formula, space group, method, result
HfSnZrSe5Te, "Cm, monoclinic", r2SCAN+D3(BJ), avg. distance from Hf to its 6 NNs 2.740 Å; avg. distance from Sn to its 6 NNs 2.757 Å
BaHfSiO5, "C2/c, monoclinic", PBEsol, avg. distance from Hf to its 6 NNs 2.089 Å